At the PET-OMAD-S (machine-learned potential) level, Si₇Ge₅ [#8] shows a lowest q = 0 optical phonon frequency ν_opt (minus sign if imaginary) of 57.03 cm⁻¹. At the SCAN level, Mg₃SiO [#221] shows a theoretical band gap of 0.00 eV. According to DFT (PBEsol), HfTi₃O₈ [#8] (+1% biaxial strain in the (100) plane) has a theoretical E_g (direct) of 2.587 eV. At the SevenNet-l3i5 (machine-learned potential) level, CaNi₂Al [#123] (remark: without LO-TO splitting) shows a highest optical phonon frequency at Γ of 281 cm⁻¹.